{"compound": "initially bare Si(111), with adatoms and rest atoms (2×2), after adsorbing 10.4 H per nm²", "system": "removal of one surface atom as SiH4(g), 1.53 nm² cell", "method": "RPBE//r2SCAN+rVV10", "remark": "not checked against measurements; a rebuilt layer, which a real surface needn't reach; an upper bound", "removal energy (at the easiest site found, with any ligands taken from the surface) [eV]": 2.09}
{"compound": "clean Cu(111) surface after uptake of 27.3 F atoms/nm²", "system": "removal of one surface atom as Cu(g), periodic surface cell, 0.66 nm² in area", "method": "RPBE//r2SCAN+rVV10", "remark": "not checked against measurements; a rebuilt layer, which a real surface needn't reach; an upper bound", "removal energy (at the easiest site found, with any ligands taken from the surface) [eV]": 3.68}
{"compound": "Si0.5Ge0.5(100)-(2×1) with one H per dimer atom, after adsorption of 2.4 HF per nm²", "system": "removal of one surface atom as GeH2(g), periodic surface cell, 1.23 nm² in area", "method": "r2SCAN+rVV10", "remark": "not checked against measurements; a rebuilt layer, which a real surface needn't reach; an upper bound; one random arrangement of the alloy", "removal energy (at the easiest site found, with any ligands taken from the surface) [eV]": 3.21}
{"compound": "clean Al(110) surface after uptake of 26.7 F atoms/nm²", "system": "removal of one surface atom as AlF3(g), periodic surface cell, 0.90 nm² in area", "method": "RPBE//r2SCAN+rVV10", "remark": "not checked against measurements; a rebuilt layer, which a real surface needn't reach; an upper bound", "removal energy (at the easiest site found, with any ligands taken from the surface) [eV]": 1.88}
{"compound": "OH-covered amorphous HfO2 (6.7 nm⁻²) at a HF coverage of 5.0 nm⁻²", "system": "removal of one surface atom as H2O(g), periodic surface cell, 1.20 nm² in area", "method": "RPBE//r2SCAN+rVV10", "remark": "not checked against measurements; a rebuilt layer, which a real surface needn't reach; an upper bound; one patch of a glass that a learned potential made", "removal energy (at the easiest site found, with any ligands taken from the surface) [eV]": 0.15}